formula, space group, case, functional, remark, "E_f(q = +1, EF = E_VBM) [eV]", "E_f(q = -1, EF = E_VBM) [eV]", defect formation energy at mid-gap [eV]
rutile SnO2, P42/mnm, "In on Sn's site, in the growth that favours it most, with chemical potentials relative to the elements of -2.98 eV for In and -3.41 eV for Sn", r²SCAN with HSE06 band edges, not checked against measurements, 2.55, 2.96, 1.54